DFT results

Crystal	Space group	Case	Functional	Result
Fe₂Co₂Sr₅O₁₁	Cm, No. 8	-	r2SCAN+U	largest local moment 3.72 μ_B; magnetic polarization J 0.00 T; energy of the lowest non-ferromagnetic order relative to the ferromagnetic state -142 meV per magnetic atom
MnB₂O₄	I-42d, No. 122	-	r2SCAN+U	ρ 4.08 g/cm³
AgMg₂La	Fm-3m, No. 225	-	r2SCAN meta-GGA	theoretical energy gap 0.00 eV
Ba2Lu2S5	Cmc21	-	r2SCAN+rVV10	atomic volume 26.5 Å³/atom
P3N5	Pbam	-	r2SCAN meta-GGA	magnetic moment per atom 0.00 μB per atom
P₂Se₃	I2₁3, No. 199	-	HSE06 hybrid DFT	theoretical Eg^dir 2.82 eV
Li2CoH7	Imm2	-	HSE06 hybrid DFT	theoretical energy gap 4.10 eV
Na3Co2SbO6	C2/m	-	r2SCAN meta-GGA	atomic volume 11.0 Å³/atom
VCoCl₆	R3, No. 146	-	r2SCAN+U	ρ 2.77 g/cm³; formation energy with respect to competing phases 22 meV/atom
AgCs₂F₅	F222, No. 22	-	r2SCAN meta-GGA	magnetic moment per atom 0.00 μB per atom
Mn₃F₇	P-1, No. 2	-	r2SCAN+U	theoretical energy gap 0.83 eV
AlScSi	Cmcm, No. 63	-	DFT (PBE)	shear modulus μ 66 GPa; modulus of elasticity in tension 161 GPa
CuIr₅Hf₃	P-62m, No. 189	-	r2SCAN meta-GGA	ρ 17.62 g/cm³; cohesive energy 7.16 eV per atom; N(EF) 0.715 per eV per atom
CoRh2Se4	Fd-3m	transition: Néel	r2SCAN fit to orders, Monte Carlo	T_N from exchange constants fitted to spin-configuration energies 341 K
Sr₃CaMn₂O₈H₂	P1, No. 1	-	r2SCAN+rVV10	largest local moment 3.02 μ_B; magnetic polarization J 0.00 T; energy of the lowest non-ferromagnetic order relative to the ferromagnetic state -31 meV per magnetic atom
Sn₂ZnGd	P4/nmm, No. 129	-	r2SCAN meta-GGA	atomic volume 23.6 Å³/atom